Computed values

BaSrGeO4 (space group P21/m, #11), neutral oxygen self-interstitial, 28-atom cell / HSE06 / largest displacement of a host atom: 0.298 Å
Lu2O2Se (space group P63/mmc), neutral Cu interstitial, 30-atom cell / r²SCAN / largest displacement of a host atom: 0.125 Å
Pt5AgSi (space group P4/mmm, #123), neutral platinum monovacancy (11-fold site), 28-atom cell / r²SCAN / largest displacement of a host atom: 0.102 Å
ScZr4N (space group P-1, #2), neutral zirconium self-interstitial, 36-atom cell / r²SCAN / largest displacement of a host atom: 2.740 Å